Calculated properties

an extra La atom in amorphous W64B20N16, relaxed from the largest voids, mean over sites; r²SCAN (remark: a learned potential made the glass); Bader charge of La at the saddle point of the lowest-barrier hop: 1.40 e; QTAIM atomic volume of La at the saddle point of the hop with the smallest migration barrier: 17.9 Å³; local moment on the La atom at the top of the lowest migration barrier: 0 μ_B; d_min(La–X), X = any atom, at the lowest-energy-barrier saddle point: 2.41 Å
low-density amorphous SiO2 with a single La interstitial, net charge +1, mean of the cells; r²SCAN (remark: the glass is a bond-switching model; charge or spin leaves the guest in some cells); La Bader charge, transition-state configuration of migration: 2.16 e; net spin moment at the migration saddle point: 0.0 μ_B; d_min(La–X), X = any atom, migration saddle point: 2.04 Å; elastic strain energy of the glass network at the migration transition state: 8.41 eV
W2C (space group P-31m), La on W's site; r²SCAN; La Bader charge: 1.19 e; μ(La): 0 μ_B; relaxation volume: 14.2 Å³; shortest lanthanum-carbon distance: 2.32 Å; shortest lanthanum-tungsten distance: 2.97 Å